DFT results

Cr8GaGe3C4 (P63/mmc, #194) | r2SCAN | heat of formation: -0.06 eV/atom
CdAlGeAs3 (Pc, #7) | r2SCAN+rVV10 | heat of formation: -0.28 eV/atom
TiGeNbTe4 (Pm) | r2SCAN+rVV10 | heat of formation: -0.54 eV/atom
Fe4RhPd (P3m1) | r2SCAN | heat of formation: -0.08 eV/atom
Al2Hf3N5 (P3m1, #156) | r2SCAN | heat of formation: -1.78 eV/atom
LiAgBeSiS4 (I-4, #82) | r2SCANh | heat of formation: -0.97 eV/atom
AlHfVO6 (P21/m, #11) | r2SCAN | heat of formation: -3.09 eV/atom
B2O3 (Imm2, #44) | r2SCAN | heat of formation: -2.48 eV/atom [expt.: B2O3 (phase not stated): formation enthalpy = -1273.5 kJ/mol (298.15 K)]
YCu5S4 (Pnma, #62) | r2SCAN+rVV10 | heat of formation: -0.74 eV/atom
Pb3ZrO5 (P2/c, #13), spin-restricted | r2SCAN+rVV10 | heat of formation: -2.05 eV/atom
AgTaSb2S6 (R-3m, #166) | r2SCAN+rVV10 | heat of formation: -0.39 eV/atom
LiBaSr2Sc2GaAs2O5 (I-4m2) | r2SCAN | heat of formation: -2.63 eV/atom
Cr3Mn2 (I4/mmm, #139) | r2SCAN+rVV10 | heat of formation: 0.02 eV/atom
Mn4SiTe2 (I4/mmm, #139) | r2SCAN+rVV10 | heat of formation: -0.36 eV/atom
Zr10CoPd10Pb9Bi (Pmm2, #25) | r2SCAN | heat of formation: -0.57 eV/atom
TiP-type HfAs (P63/mmc) | r2SCAN | heat of formation: -1.15 eV/atom